{"formula": "C at the W(001)/TiN(001) coincidence interface", "case": "1 solute per 0.80 nm², 8:9 surface unit cell match, twist angle 45°, TiN strain -0.2% and -0.2%", "xc": "r2SCAN meta-GGA", "remark": "not checked against measurements; an idealized interface, with no sites tried inside the TiN", "segregation energy from an interstitial site in bulk W (negative if bound) (most stable site) [eV]": -2.70}
{"formula": "C at the Σ17 (530)[001] symmetric tilt grain boundary in bcc W", "case": "one solute atom per 0.88 nm²", "xc": "RPBE", "remark": "the same calculation in r2SCAN missed its lab check", "segregation energy from an interstitial site in bulk W (negative if bound) (most stable site) [eV]": -2.51}